First-principles data

DFT (PBEsol) run on Ga2Y(11-20) surface [P6/mmm, #191], t_film = 12.7 Å (remark: doubtful: it includes the strain energy of another functional's geometry) finished: surface formation energy = 1.44 J m⁻²
PET-OMat-S (machine-learned potential) run on CrTi2N3 [Immm, #71] finished: B0 = 241 GPa
DFT (PBEsol) run on Si2CGe [P63mc, #186], Ga-on-Si substitution (Ga_{Si}) (3-fold site), 25% Ga doping finished: cell parameter along the c axis = 12.23 angstrom
PBE+D3(BJ) run on MoSTe [P-3m1] finished: lattice constant a = 3.319 angstrom, cell parameter along the c axis = 12.93 angstrom
DFT (PBEsol) run on SnAl2Ga2O8 [C2/m, #12], P-on-O substitution (P_{O}) (next to 2 Al and 1 Sn), 12.5% P doping (remark: doubtful) finished: total magnetization of the cell = 0.249 Bohr magnetons, largest on-site spin moment = 0.079 Bohr magnetons
DFT (PBEsol) run on RhNb [P4/mmm, #123] finished: ΔHf = -0.43 eV/atom
rev-vdW-DF2 run on BN [Fmm2], sheet, 5 layers finished: cleavage energy Ecl = 0.32 J m⁻²
DFT-LDA run on low cristobalite (SiO2), (001) surface, t_film = 7.0 Å finished: calculated energy gap = 3.60 eV [experimental value: bulk SiO2 (amorphous, fused silica): band gap = 9.0 eV (298 K)]
DFT-LDA run on 1T'-MoTe2, nanosheet, 1-layer (remark: doubtful: it includes the strain energy of another functional's geometry) finished: ΔHf = -0.22 eV/atom
DFT (PBE) run on RhPtPb4 [I422] finished: lattice constant a = 6.951 angstrom, cell parameter along the c axis = 5.889 angstrom, calculated density = 13.15 g/cm^3, average nearest-neighbor distance ⟨dNN⟩ = 2.975 angstrom, mean Pt–neighbor distance (10 nearest neighbors) = 2.981 angstrom
PET-OMat-S (machine-learned potential) run on SiGe [P3m1, #156], Al-on-Si substitution (Al_{Si}), site fraction 1/18 finished: substitution energy = 0.34 eV
DFT (PBEsol) run on Ga2Al3P2As3 [R3m], (11-20) surface, 4.0 Å film finished: electron affinity = 3.80 eV
DFT (PBE) run on NbTa3C4 [Pm-3m, #221], vanadium-on-Nb substitution, site fraction 1/4 finished: lattice constant a = 4.461 angstrom, avg. dopant–NN distance (6 neighbors) = 2.189 angstrom, atomic volume change ΔΩ/Ω0 = -1.038 %
PET-OMAD-S (machine-learned potential) run on Pb3SeTe2(001) surface [Immm, #71], t_film = 13.4 Å finished: surface formation energy = 0.31 J m⁻²
PET-MAD-S 1.6 (machine-learned potential) run on FeNaAs(100) surface [P4/nmm, #129], t_film = 9.7 Å finished: surface formation energy = 1.16 J m⁻²
DFT (PBEsol) run on GaIn3P3Sb [Pm, #6], neutral Sb-on-In antisite (Sb_{In}) (next to 3 P and 1 Sb), periodic cell with 32 atoms (remark: doubtful) finished: total magnetization of the cell = 0.165 Bohr magnetons, largest on-site spin moment = 0.029 Bohr magnetons